Simulation summary

* Zr(NEtMe)4 adsorbed on bare anatase TiO2(101), coverage 0.52 per nm², intact: ωB97M-V//r²SCAN+rVV10 (remark: not checked against measurements; partly dissociated, with a bond stretched by over 18%) adsorption energy (negative if bound) -3.49 eV
* MeSH adsorbed on fluorinated α-Al2O3(0001), with 15.3 bridging F per nm², molecular adsorbate, areal density 0.73 nm⁻²: ωB97M-V//r²SCAN+rVV10 (remark: not checked against measurements) adsorption energy (negative if bound) -0.25 eV
* C$_{2}$H$_{4}$ on Al/Ni-terminated NiAl(110) with 6.4 preadsorbed Al(CH$_{3}$) per nm², cell cross-section 0.94 nm^2: RPBE//rev-vdW-DF2 (remark: the same calculation in rev-vdW-DF2 missed its lab check on clean surfaces) adsorption energy E$_{ads}$ (negative = bound) 0.06 eV
* HCHO on Si-terminated NbSi$_{2}$(10-12): r²SCAN+rVV10//rev-vdW-DF2 (remark: the same calculation in rev-vdW-DF2 missed its lab check; the surface itself rearranges) adsorption energy E$_{ads}$ (negative = bound) -2.11 eV, E$_{f}$ [CH$_{4}$(g)/H$_{2}$O(g)/H$_{2}$(g) reference] 0.50 eV
* SiH4 adsorbed on Ni-terminated δ-Ni2Si(100) (axes b < a < c) precovered with 1.9 (EtCp) per nm², 1.57 nm² cell: optB88-vdW//rev-vdW-DF2 (remark: the same calculation in rev-vdW-DF2 missed its lab check on clean surfaces; it may split as it lands) adsorption energy E$_{ads}$ (negative = bound) -1.31 eV
* RuCp2 adsorbed on TiN(111), with a full layer of O in the places of the next N, and H on one O in three, molecular adsorbate, areal density 1.08 nm⁻²: r²SCAN+rVV10 (remark: not checked against measurements; an idealized termination) adsorption energy (negative if bound) -0.94 eV
* BF$_{3}$ on the clean Ta-terminated (0001) surface of θ-TaN, molecular adsorbate, areal density 1.12 nm⁻²: r²SCAN+rVV10 (remark: this method missed its lab check; the surface is metastable, as it has a lower form) adsorption energy (negative if bound) -1.58 eV
* PF$_{3}$ on O-precovered Mo(110) (6.8 O/nm²), cell cross-section 1.75 nm^2: rev-vdW-DF2 (remark: this method missed its lab check on clean surfaces) adsorption energy E$_{ads}$ (negative = bound) -1.41 eV
* adsorbed CH$_{3}$Cl on W(110): rev-vdW-DF2 (remark: this method missed its lab check) adsorption energy E$_{ads}$ (negative = bound) -0.66 eV, E$_{f}$ [CH$_{4}$(g)/HCl(g)/H$_{2}$(g) reference] 0.19 eV
* RuCp2 adsorbed on Ru(10-15) precovered with 1.8 (Cp) per nm², 1.69 nm² cell: optB88-vdW//rev-vdW-DF2 (remark: the same calculation in rev-vdW-DF2 missed its lab check on clean surfaces) adsorption energy E$_{ads}$ (negative = bound) -2.03 eV
* octafluorocyclobutane adsorbed on β-Si3N4(0001) with 6.0 F and 6.0 NH per nm², molecular adsorbate, areal density 0.67 nm⁻²: HSE06-D3//r²SCAN+rVV10 (remark: not checked against measurements) adsorption energy (negative if bound) -0.34 eV
* HfCl$_{4}$ adsorbed on Si$_{0.5}$Ge$_{0.5}$(100) with OH on the Si and H on the Ge of each dimer, on alternate sides of the row, molecular adsorbate, areal density 0.82 nm⁻²: RPA@PBEsol//r²SCAN+rVV10 (remark: not checked against measurements; one random arrangement of the alloy) adsorption energy (negative if bound) -1.12 eV
* CF3CH2OH adsorbed on α-cristobalite SiO2(101) with 4.9 single silanols per nm², coverage 0.61 per nm², intact: HSE06-D3//r²SCAN+rVV10 (remark: the same calculation in r2SCAN+rVV10 missed its lab check) adsorption energy (negative if bound) -0.71 eV
* SiH$_{3}$(NiPr$_{2}$) over fluorinated m-HfO$_{2}$(001) (7.6 F_br per nm²), molecular adsorbate, areal density 0.95 nm⁻²: rev-vdW-DF2//r²SCAN+rVV10 (remark: not checked against measurements; one of several forms of this termination; the surface is metastable, as it has a lower form) adsorption energy (negative if bound) -0.80 eV
* HCOOH adsorbed on bare Rh(111), coverage 1.01 per nm², intact: rev-vdW-DF2 (remark: the same calculation in r2SCAN+rVV10 missed its lab check; at best metastable, as a reacted form is lower in r2SCAN+rVV10) adsorption energy (negative if bound) -0.74 eV
* HI on Si-terminated CoSi$_{2}$(111): RPBE//rev-vdW-DF2 (remark: the same calculation in rev-vdW-DF2 missed its lab check; some starts fell apart, so it may be short-lived) adsorption energy E$_{ads}$ (negative = bound) 0.06 eV